1. NaTlTcBr6 (P-31c): r²SCAN+rVV10 normalized first moment of the occupied Br 4p projected density of states about the VBM -2.15 eV
2. Rb2Ge3P3 (C2/m): r²SCAN+rVV10 normalized first moment of the occupied P 3p projected density of states about the VBM -2.55 eV